Calculated properties

r2SCAN+rVV10 shifted to the HSE06 gap run on LaTlGeS4 (#11) finished: refractive index at long wavelengths = 2.45, electronic permittivity = 5.99, refractive index at 589 nm = 2.58, birefringence at long wavelengths = 0.071, birefringence at 589 nm = 0.079, Abbe number = 14
r2SCAN run on GaCd2Mg6 (#189) finished: states at the Fermi level = 0.35 per eV per atom
r2SCAN+U run on CoCu2LaBa2O7 (#47) finished: net magnetic moment = 0.0 μB per atom
r2SCAN run on Ba3IrO6 (C2/m) (remark: elastically unstable) finished: elastic constant (C46) = -17.1 GPa
r2SCAN run on Sn4Au6CaSr3 (#166) (remark: metallic, and in good metals electrons carry most of the heat) finished: bulk over shear modulus = 2.95, longitudinal sound speed = 2.99 km/s, transverse sound speed = 1.45 km/s, mean sound speed = 1.62 km/s, Debye temperature = 166 K, minimum lattice thermal conductivity = 0.39 W/(m K)
r2SCAN+rVV10 run on Li4IBr2Cl (#31) finished: energy above hull = 18 meV/atom, cohesive energy = 3.25 eV/atom, density = 2.90 g/cm³, formation energy with spin-orbit coupling = -1.717 eV/atom
r2SCAN run on Sn4NiSr (#63) finished: mean Bader charge (Sr) = 1.35 e, mean Bader charge (Ni) = -0.50 e, mean Bader charge (Sn) = -0.21 e
r2SCAN run on Ga4Ba3Si2 (#12) finished: shear modulus = 40.0 GPa, Young's modulus = 94.3 GPa, Poisson ratio = 0.18, density = 5.02 g/cm³, hydrostatic bulk modulus = 48.7 GPa, universal anisotropy index = 0.09
r2SCAN run on MgCu2-type Ni2Pr finished: nearest neighbours (Ni–Ni) = 2.58 Å, nearest neighbours (Pr–Ni) = 3.03 Å
r2SCAN run on Ir4Ru4Ni (#139) finished: calculated band gap = 0.0 eV
r2SCAN run on Ir4CaSb12 (#204) finished: shear modulus = 56.8 GPa, Young's modulus = 144 GPa, Poisson ratio = 0.26, density = 9.07 g/cm³, hydrostatic bulk modulus = 102 GPa, universal anisotropy index = 0.31
r2SCAN+U run on IrCoO4 (#65) finished: mean Bader charge (Co) = 1.57 e, mean Bader charge (Ir) = 2.18 e, mean Bader charge (O) = -0.94 e
r2SCAN with spin–orbit coupling run on As6O13 (P21/m) finished: valence spin splitting = 0.00 meV, valence spin splitting coefficient α = 0.00 eV Å, conduction spin splitting = 0.00 meV, conduction spin splitting coefficient α = 0.00 eV Å
r2SCAN shifted to the HSE06 gap run on CdBiNaO4 (#74) finished: refractive index at long wavelengths = 1.97, electronic permittivity = 3.90, refractive index at 589 nm = 2.08, birefringence at long wavelengths = 0.127, birefringence at 589 nm = 0.147, onset of direct absorption at 1 per μm = 2.78 eV
r2SCAN run on ZrHf3CN3 (#221) finished: mean Bader basin volume (Hf) = 11.1 Å³, mean Bader basin volume (Zr) = 11.3 Å³, mean Bader basin volume (C) = 13.8 Å³, mean Bader basin volume (N) = 12.3 Å³
r2SCAN run on Pd6GeBi2 (Immm) finished: interband ε2 (3 eV) = 11, interband ε2 (5 eV) = 5.9